DFT results

1. Ta8PdPt (space group P-1): DFT (r2SCAN) mean distance from Pd to its 14 nearest neighbours 3.022 Å